First-principles data

Q: What does DFT-r2SCAN give for Ga2O (space group Pc)?
A: The net magnetization is 0.0 μB per atom.